First-principles data

C2/m β-Ga2O3 with 4.17% Ce-for-Ga substitution (1.6×10²¹ dopants per cm³) (ordered array of neutral impurities, 6 nearest-neighbor O, pure host's r2SCAN lattice, local symmetry Cs, spin-orbit coupling neglected) was studied in HSE06 on r²SCAN geometries (remark: not checked against measurements), where its calculated mean energy of the second-lowest majority-spin impurity band in the gap (above the valence band edge) equals 3.74 eV, its calculated bottom of the second-lowest majority-spin impurity band in the gap (above the valence band edge) equals 3.73 eV, its calculated top of the second-lowest majority-spin impurity band in the gap (above the valence band edge) equals 3.74 eV, its filling of the second-lowest majority-spin impurity band in the gap equals 100 %, its share on Ce of the second-lowest majority-spin impurity band in the gap equals 99 % and its contribution from atoms neighbouring the Ce impurity to the second-lowest-lying majority-spin defect band in the gap equals 0.0 %.

3C-SiC (F-43m) with Ga on 6.25% of the C sites (3.0×10²¹ cm⁻³) (periodic array of neutral dopants, at the undoped r2SCAN lattice, no spin-orbit coupling) was studied in TASK on r²SCAN geometries (remark: not checked against measurements; its carriers are neither clearly free nor bound; the valence band edge is ill-defined), where its calculated mean energy of the second-lowest majority-spin impurity band in the gap (above the valence band edge) equals 1.07 eV, its calculated bottom of the second-lowest majority-spin impurity band in the gap (above the valence band edge) equals 0.66 eV, its calculated top of the second-lowest majority-spin impurity band in the gap (above the valence band edge) equals 1.46 eV, its filling of the second-lowest majority-spin impurity band in the gap equals 79 %, its share on Ga of the second-lowest majority-spin impurity band in the gap equals 31 % and its contribution from atoms neighbouring the Ga impurity to the second-lowest-lying majority-spin defect band in the gap equals 24 %.

F-43m 3C-SiC with Ga impurities filling 3.7% of the C sites (N_Ga = 1.8×10²¹ cm⁻³) (periodic dopants in charge state q = 0, undoped lattice parameters from r2SCAN, w/o SOC) was studied in LAK on r²SCAN geometries (remark: not checked against measurements; the valence band edge is ill-defined), where its calculated mean energy of the second-lowest majority-spin impurity band in the gap (above the valence band edge) equals 1.10 eV, its calculated bottom of the second-lowest majority-spin impurity band in the gap (above the valence band edge) equals 0.74 eV, its calculated top of the second-lowest majority-spin impurity band in the gap (above the valence band edge) equals 1.46 eV, its filling of the second-lowest majority-spin impurity band in the gap equals 99 %, its share on Ga of the second-lowest majority-spin impurity band in the gap equals 31 % and its contribution from atoms neighbouring the Ga impurity to the second-lowest-lying majority-spin defect band in the gap equals 25 %.

Within DFT-r2SCAN, N-site-doped GaN (P63mc, [Si]/([Si]+[N]) = 2.78%, N_Si = 1.2×10²¹ cm⁻³) (periodic dopants in charge state q = 0, undoped lattice parameters from r2SCAN, w/o SOC) (remark: not checked against measurements; the valence band edge is ill-defined) is found to have a calculated mean energy of the second-lowest majority-spin impurity band in the gap (above the valence band edge) of 0.72 eV, a calculated bottom of the second-lowest majority-spin impurity band in the gap (above the valence band edge) of 0.62 eV, a calculated top of the second-lowest majority-spin impurity band in the gap (above the valence band edge) of 0.960 eV, a filling of the second-lowest majority-spin impurity band in the gap of 100 %, a share on Si of the second-lowest majority-spin impurity band in the gap of 21 % and a contribution from atoms neighbouring the Si impurity to the second-lowest-lying majority-spin defect band in the gap of 25 %.

4H-SiC (P63mc) with Bi on 2.78% of the C sites (1.3×10²¹ cm⁻³) (periodic array of neutral dopants, site beside 4 Si (hexagonal), at the undoped r2SCAN lattice, site symmetry 3m, no spin-orbit coupling) was studied in HSE06 on r²SCAN geometries (remark: not checked against measurements; another form is close in energy, and other methods may prefer it; dopant states pin the Fermi level, so the carrier count is an estimate; the valence band edge is ill-defined), where its calculated mean energy of the second-lowest majority-spin impurity band in the gap (above the valence band edge) equals 0.76 eV, its calculated bottom of the second-lowest majority-spin impurity band in the gap (above the valence band edge) equals 0.38 eV, its calculated top of the second-lowest majority-spin impurity band in the gap (above the valence band edge) equals 0.980 eV, its filling of the second-lowest majority-spin impurity band in the gap equals 100 %, its share on Bi of the second-lowest majority-spin impurity band in the gap equals 31 % and its contribution from atoms neighbouring the Bi impurity to the second-lowest-lying majority-spin defect band in the gap equals 15 %.

Within TASK on r²SCAN geometries, monoclinic β-Ga2O3 (C2/m) with 2.5% of the Ga atoms replaced by W (9.5×10²⁰ cm⁻³) (dopants: neutral and periodic, site neighbors: 6 O, lattice: undoped r2SCAN, SOC: off) (remark: not checked against measurements) is found to have a calculated mean energy of the second-lowest majority-spin impurity band in the gap (above the valence band edge) of 3.78 eV, a calculated bottom of the second-lowest majority-spin impurity band in the gap (above the valence band edge) of 3.77 eV, a calculated top of the second-lowest majority-spin impurity band in the gap (above the valence band edge) of 3.78 eV, a filling of the second-lowest majority-spin impurity band in the gap of 100 %, a share on W of the second-lowest majority-spin impurity band in the gap of 79 % and a contribution from atoms neighbouring the W impurity to the second-lowest-lying majority-spin defect band in the gap of 14 %.

3C-SiC (F-43m) with Al on 3.7% of the C sites (1.8×10²¹ cm⁻³) (periodic array of neutral dopants, at the undoped r2SCAN lattice, no spin-orbit coupling) was studied in TASK on r²SCAN geometries (remark: not checked against measurements; the valence band edge is ill-defined), where its calculated mean energy of the second-lowest majority-spin impurity band in the gap (above the valence band edge) equals 1.32 eV, its calculated bottom of the second-lowest majority-spin impurity band in the gap (above the valence band edge) equals 0.99 eV, its calculated top of the second-lowest majority-spin impurity band in the gap (above the valence band edge) equals 1.65 eV, its filling of the second-lowest majority-spin impurity band in the gap equals 99 %, its share on Al of the second-lowest majority-spin impurity band in the gap equals 20 % and its contribution from atoms neighbouring the Al impurity to the second-lowest-lying majority-spin defect band in the gap equals 30 %.

N-site-doped GaN (P63mc, [Ge]/([Ge]+[N]) = 2.78%, N_Ge = 1.2×10²¹ cm⁻³) (periodic dopants in charge state q = 0, undoped lattice parameters from r2SCAN, w/o SOC) was studied in HSE06 on r²SCAN geometries (remark: not checked against measurements), where its calculated mean energy of the second-lowest majority-spin impurity band in the gap (above the valence band edge) equals 1.10 eV, its calculated bottom of the second-lowest majority-spin impurity band in the gap (above the valence band edge) equals 0.94 eV, its calculated top of the second-lowest majority-spin impurity band in the gap (above the valence band edge) equals 1.31 eV, its filling of the second-lowest majority-spin impurity band in the gap equals 100 %, its share on Ge of the second-lowest majority-spin impurity band in the gap equals 30 % and its contribution from atoms neighbouring the Ge impurity to the second-lowest-lying majority-spin defect band in the gap equals 24 %.

3C-SiC (F-43m) with Al on 3.12% of the C sites (1.5×10²¹ cm⁻³) (periodic array of neutral dopants, at the undoped r2SCAN lattice, no spin-orbit coupling) was studied in DFT-r2SCAN (remark: not checked against measurements; the valence band edge is ill-defined), where its calculated mean energy of the second-lowest majority-spin impurity band in the gap (above the valence band edge) equals 1.01 eV, its calculated bottom of the second-lowest majority-spin impurity band in the gap (above the valence band edge) equals 0.91 eV, its calculated top of the second-lowest majority-spin impurity band in the gap (above the valence band edge) equals 1.18 eV, its filling of the second-lowest majority-spin impurity band in the gap equals 100 %, its share on Al of the second-lowest majority-spin impurity band in the gap equals 19 % and its contribution from atoms neighbouring the Al impurity to the second-lowest-lying majority-spin defect band in the gap equals 28 %.

Within HSE06 on r²SCAN geometries, SnO2:Mo (P42/mnm, 6.25% of the Sn sublattice, [Mo] = 1.7×10²¹ cm⁻³) (periodic dopants in charge state q = 0, undoped lattice parameters from r2SCAN, w/o SOC) (remark: not checked against measurements) is found to have a calculated mean energy of the second-lowest majority-spin impurity band in the gap (above the valence band edge) of 2.12 eV, a calculated bottom of the second-lowest majority-spin impurity band in the gap (above the valence band edge) of 2.10 eV, a calculated top of the second-lowest majority-spin impurity band in the gap (above the valence band edge) of 2.18 eV, a filling of the second-lowest majority-spin impurity band in the gap of 100 %, a share on Mo of the second-lowest majority-spin impurity band in the gap of 70 % and a contribution from atoms neighbouring the Mo impurity to the second-lowest-lying majority-spin defect band in the gap of 21 %.

C2/m β-Ga2O3 with 8.33% Mo-for-Ga substitution (3.2×10²¹ dopants per cm³) (dopants: neutral and periodic, site neighbors: 6 O, lattice: undoped r2SCAN, SOC: off) was studied in TASK on r²SCAN geometries (remark: not checked against measurements), where its calculated mean energy of the second-lowest majority-spin impurity band in the gap (above the valence band edge) equals 2.94 eV, its calculated bottom of the second-lowest majority-spin impurity band in the gap (above the valence band edge) equals 2.85 eV, its calculated top of the second-lowest majority-spin impurity band in the gap (above the valence band edge) equals 3.01 eV, its filling of the second-lowest majority-spin impurity band in the gap equals 100 %, its share on Mo of the second-lowest majority-spin impurity band in the gap equals 79 % and its contribution from atoms neighbouring the Mo impurity to the second-lowest-lying majority-spin defect band in the gap equals 15 %.

the 4H polytype of SiC (P6₃mc) with indium substituted for 2.78% of its carbon atoms (1.3×10²¹ dopants per cm³) (ordered neutral h-site dopants, 4 Si neighbors, undoped-host lattice (r2SCAN), site sym. 3m, w/o SOC) was studied in DFT-r2SCAN (remark: not checked against measurements; another form is close in energy, and other methods may prefer it), where its calculated mean energy of the second-lowest majority-spin impurity band in the gap (above the valence band edge) equals 1.40 eV, its calculated bottom of the second-lowest majority-spin impurity band in the gap (above the valence band edge) equals 1.21 eV, its calculated top of the second-lowest majority-spin impurity band in the gap (above the valence band edge) equals 2.06 eV, its filling of the second-lowest majority-spin impurity band in the gap equals 97 %, its share on In of the second-lowest majority-spin impurity band in the gap equals 31 % and its contribution from atoms neighbouring the In impurity to the second-lowest-lying majority-spin defect band in the gap equals 25 %.

F-43m 3C-SiC with Ga impurities filling 3.12% of the C sites (N_Ga = 1.5×10²¹ cm⁻³) (periodic dopants in charge state q = 0, undoped lattice parameters from r2SCAN, w/o SOC) was studied in TASK on r²SCAN geometries (remark: not checked against measurements; the valence band edge is ill-defined), where its calculated mean energy of the second-lowest majority-spin impurity band in the gap (above the valence band edge) equals 0.94 eV, its calculated bottom of the second-lowest majority-spin impurity band in the gap (above the valence band edge) equals 0.80 eV, its calculated top of the second-lowest majority-spin impurity band in the gap (above the valence band edge) equals 1.12 eV, its filling of the second-lowest majority-spin impurity band in the gap equals 100 %, its share on Ga of the second-lowest majority-spin impurity band in the gap equals 29 % and its contribution from atoms neighbouring the Ga impurity to the second-lowest-lying majority-spin defect band in the gap equals 23 %.